Calculated properties

NaLiW₂O₄ [#12], uniaxial [010] strain of +4.5%, laterally clamped
functional: GGA-PBEsol
nearest-neighbor distance averaged over all atoms: 2.127 angstrom
minimum first-shell coordination distance d_min of W: 2.090 angstrom
maximum first-shell bond length around tungsten: 2.172 angstrom

PbAl₂HfO₆ [#44], under biaxial strain of -3% in the (010) plane, other dimensions fixed
functional: GGA-PBE
nearest-neighbor distance averaged over all atoms: 1.947 angstrom
minimum first-shell coordination distance d_min of O: 1.853 angstrom
maximum first-shell bond length around oxygen: 2.115 angstrom

iron(II) selenide, 2D sheet
functional: GGA-PBEsol
remark: doubtful: the cells may be in different spin or electronic states, so their differences needn't come from the stated change
nearest-neighbor distance averaged over all atoms: 2.277 angstrom
vertical distance between the top and bottom atoms: 2.764 angstrom
lattice parameter a: 3.618 angstrom
average nearest-neighbor distance at the 4-coordinate Se site: 2.277 angstrom

WSSe, 2D sheet, isotropic in-plane strain of -0.5%
functional: GGA-PBEsol
nearest-neighbor distance averaged over all atoms: 2.436 angstrom
vertical distance between the top and bottom atoms: 3.400 angstrom
minimum first-shell coordination distance d_min of W: 2.392 angstrom
maximum first-shell bond length around tungsten: 2.524 angstrom

Hf₂ZrTi₂N₅ [#139], under biaxial strain of +1.5% in the (001) plane, other dimensions fixed
functional: GGA-PBEsol
nearest-neighbor distance averaged over all atoms: 2.169 angstrom
minimum first-shell coordination distance d_min of N: 2.134 angstrom
maximum first-shell bond length around nitrogen: 2.305 angstrom

GaInO₃ [#167], keeping the ScInO₃ lattice
functional: GGA-PBE
nearest-neighbor distance averaged over all atoms: 2.105 angstrom
average nearest-neighbor distance at the 6-coordinate Ga site: 2.103 angstrom

Mn4SeTe3 [P4mm], +1% biaxial strain in the (001) plane, other dimensions held
functional: rev-vdW-DF2
nearest-neighbor distance averaged over all atoms: 2.594 angstrom
minimum first-shell coordination distance d_min of Te: 2.658 angstrom
maximum first-shell bond length around tellurium: 2.663 angstrom

SnGeSi4N8 [Pm], +3% uniaxial strain along [001], other dimensions held
functional: GGA-PBEsol
nearest-neighbor distance averaged over all atoms: 1.776 angstrom
minimum first-shell coordination distance d_min of N: 1.710 angstrom
maximum first-shell bond length around nitrogen: 2.017 angstrom

BaSrZrGeO₆ [#216], keeping the BaSrZrSnO₆ lattice
functional: r2SCAN meta-GGA
nearest-neighbor distance averaged over all atoms: 2.191 angstrom
average nearest-neighbor distance at the 6-coordinate Ge site: 1.986 angstrom

L12 TaCo3 [Pm-3m], +3% biaxial strain in the (111) plane, other dimensions held
functional: GGA-PBEsol
nearest-neighbor distance averaged over all atoms: 2.562 angstrom
minimum first-shell coordination distance d_min of Co: 2.562 angstrom
maximum first-shell bond length around cobalt: 2.613 angstrom

BiSbTe₃, 2D sheet, isotropic in-plane strain of +0.8%
functional: GGA-PBEsol
nearest-neighbor distance averaged over all atoms: 3.041 angstrom
vertical distance between the top and bottom atoms: 7.362 angstrom
minimum first-shell coordination distance d_min of Bi: 3.039 angstrom
maximum first-shell bond length around bismuth: 3.224 angstrom

Sc₄InN₅ [#166], under biaxial strain of +3% in the (0001) plane, other dimensions fixed
functional: GGA-PBEsol
nearest-neighbor distance averaged over all atoms: 2.286 angstrom
minimum first-shell coordination distance d_min of In: 2.342 angstrom
maximum first-shell bond length around indium: 2.342 angstrom

magnesium hafnate [#99], keeping the MgTiO₃ lattice
functional: PBE+D3(BJ)
nearest-neighbor distance averaged over all atoms: 1.975 angstrom
average nearest-neighbor distance at the 5-coordinate Hf site: 1.972 angstrom

CaPbSn₂O₆ [#99], keeping the CaPbTi₂O₆ lattice
functional: GGA-PBEsol
nearest-neighbor distance averaged over all atoms: 2.057 angstrom
average nearest-neighbor distance at the 5-coordinate Sn site: 1.948 angstrom

PbHfMoO6 [F-43m], on the lattice of BaHfMoO6
functional: GGA-PBE
nearest-neighbor distance averaged over all atoms: 2.057 angstrom
average nearest-neighbor distance at the 12-coordinate Pb site: 2.853 angstrom

HfZr2NbO8 [P-4m2], +3% biaxial strain in the (110) plane, other dimensions held
functional: GGA-PBEsol
nearest-neighbor distance averaged over all atoms: 2.064 angstrom
minimum first-shell coordination distance d_min of Zr: 2.072 angstrom
maximum first-shell bond length around zirconium: 2.075 angstrom

RbLiTaNbO₆ [#146], keeping the KLiTaNbO₆ lattice
functional: GGA-PBEsol
nearest-neighbor distance averaged over all atoms: 2.008 angstrom
average nearest-neighbor distance at the 12-coordinate Rb site: 2.800 angstrom

Sc2SSe2, sheet
functional: GGA-PBE
nearest-neighbor distance averaged over all atoms: 2.635 angstrom
vertical distance between the top and bottom atoms: 6.126 angstrom
lattice parameter a: 3.808 angstrom
average nearest-neighbor distance at the 6-coordinate Sc site: 2.681 angstrom

Ta₂NbRu₃ [#123], [100]–[001] shear strain: +0.75%
functional: GGA-PBEsol
nearest-neighbor distance averaged over all atoms: 2.679 angstrom
minimum first-shell coordination distance d_min of Ru: 2.632 angstrom
maximum first-shell bond length around ruthenium: 3.207 angstrom

Nb₄MnC₂S₄ [#10], uniaxial [100] strain of +3%, laterally clamped
functional: GGA-PBEsol
nearest-neighbor distance averaged over all atoms: 2.260 angstrom
minimum first-shell coordination distance d_min of C: 2.193 angstrom
maximum first-shell bond length around carbon: 2.263 angstrom

Ba₂LaNbS₆ [#12], under biaxial strain of +1.6% in the (001) plane, other dimensions fixed
functional: GGA-PBE
nearest-neighbor distance averaged over all atoms: 2.666 angstrom
minimum first-shell coordination distance d_min of S: 2.476 angstrom
maximum first-shell bond length around sulfur: 2.481 angstrom

tetradymite-type Sb2SeTe2 [R-3m], +2% biaxial strain in the (0001) plane, other dimensions held
functional: PBE+D3(BJ)
nearest-neighbor distance averaged over all atoms: 3.012 angstrom
minimum first-shell coordination distance d_min of Se: 3.023 angstrom
maximum first-shell bond length around selenium: 3.023 angstrom

MnPt₆Ni₅ [#123], under biaxial strain of +2% in the (001) plane, other dimensions fixed
functional: GGA-PBE
nearest-neighbor distance averaged over all atoms: 2.677 angstrom
minimum first-shell coordination distance d_min of Mn: 2.747 angstrom
maximum first-shell bond length around manganese: 2.793 angstrom

AuAgO₈Cl₂ [#160], keeping the AuAgO₈Br₂ lattice
functional: PBE+D3(BJ)
nearest-neighbor distance averaged over all atoms: 1.613 angstrom
average nearest-neighbor distance at the 4-coordinate Cl site: 1.469 angstrom